Simulation summary

We ran r2SCAN + spin-orbit coupling on C3H10Cl2N2 (P21/c) and found that its valence spin splitting is 0.00 meV, its valence spin splitting coefficient α is 0.00 eV Å, its conduction spin splitting is 0.00 meV and its conduction spin splitting coefficient α is 0.00 eV Å. We ran r2SCAN meta-GGA on Zr3PdC (Cmcm) and found that its resistivity times mean free path along worst axis is 34.4 ×10⁻¹⁶ Ω m². We ran r2SCAN+U on K₂ZnPu₃O₁₂ (No. 2) and found that its net spin moment (with spin-orbit coupling) is 1.89 μB per formula unit. When Mn₃RhPt₄ (No. 65) is calculated with r2SCAN meta-GGA, the electrons per atom (filled shells, Mn 3d) is 5.5, the band centre from the Fermi level (filled shells, Mn 3d) is -3.02 eV, the electrons per atom (filled shells, Rh 4d) is 8.4, the band centre from the Fermi level (filled shells, Rh 4d) is -2.30 eV, the electrons per atom (filled shells, Pt 5d) is 9.0 and the band centre from the Fermi level (filled shells, Pt 5d) is -3.52 eV.